Simulation summary

Task: estimate the transition-state theory on rev-vdW-DF2//r2SCAN+rVV10 result for the reaction O-H* + HfCl4 → O-HfCl3* + HCl at a full inhibitor layer of bis(dimethylamino)dimethylsilane (bound by SiMe2(NMe2)2 + H* → SiC4H12N* + C2H7N; 2.1 per nm²) on amorphous SiO₂ with 4.1 OH/nm² (1.45 nm² surface unit cell, gas-phase pressure of 10 Pa) (remark: not checked against measurements; from a constrained structure, not a true saddle; one patch of a glass that a learned potential made; the slab has a lower form; the top may be a constrained point on the way into the layer; with estimated vibrations).
Answer: log10 of the reactive sticking coefficient at 250 °C -2.0

Task: estimate the HSE06-D3(BJ)//r2SCAN+rVV10 result for the reaction O-H* + HfCl4 → O-HfCl3* + HCl at a full inhibitor layer of benzoic acid (bound by PhCOOH + OH* → C7H5O2* + H2O; 5.0 per nm²) on amorphous HfO₂ with 6.7 OH/nm² (1.19 nm² surface unit cell) (remark: not checked against measurements; from a constrained structure, not a true saddle; one patch of a glass that a learned potential made).
Answer: apparent barrier (transition state vs. separated reactants) 3.58 eV, E_a from the adsorbed state 4.12 eV and ΔE_TS, inhibited minus uninhibited surface, each at its best site 5.34 eV